When the Mg_Cu–Cl_Cu defect pair in Cu (Fm-3m) (cell with 108 lattice sites, actual separation 3.57 Å, nominal site separation 3.57 Å, 4 mutual host neighbours) is calculated with PBEsol on rescaled r2SCAN geometries (remark: the same calculation in r2SCAN missed its lab check on indium's pairs in Cu and Ag), the binding energy (positive if they attract) is -0.037 eV. We ran r2SCAN meta-GGA on a pair of oxygen interstitials in Al (Fm-3m) (108-site cell, pair separation 3.35 Å, no common host neighbours, 4 Al neighbours per O) (remark: not checked against measurements; may not be converged with the k-mesh) and found that its binding energy (positive if they attract) is 0.032 eV. We ran rev-vdW-DF2 on r2SCAN+rVV10 geometries on Na on free-standing pristine 1L h-BN under +6% biaxial strain (tensile) (remark: the same calculation in r2SCAN+rVV10 missed its lab check) and found that its binding energy (at its deepest site, against the free atom, positive if bound) is 0.16 eV and its energy relative to the free atom (at the transition state for passing through) is 6.91 eV. We ran RPBE on rescaled r2SCAN geometries on the Ti-O pair (Ti on Al's site and interstitial O) in CuAl2 (I4/mcm) (θ phase structure, 96-site supercell, 3.96 Å apart, sharing no host neighbours, O beside 4 Al) (remark: not checked against measurements; the interaction reaches far, so further shells and periodic images may matter) and found that its binding energy (positive if they attract) is -0.155 eV.